Simulation summary

PBE+U run on Na2B2MnO6 (R-3, No. 148) finished: formation energy = -2.39 eV per atom